Simulation summary

| Compound | Case | Method | Ground-state Bader charge of Si [e] | Bader charge of Si with the core hole (hole charge included) [e] | Range of initial-state Si 2p3/2 core-level shifts among like atoms (max − min) [eV] |
|---|---|---|---|---|---|
| α-quartz SiO2(10-10) with 7.6 vicinal silanols per nm² | surface Si atom (bonded to 4 O; 1.3 Å below the surface's top heavy atom; one of 10 alike) | r2SCAN on r2SCAN+rVV10 geometries | 3.22 | 3.49 | 0.21 |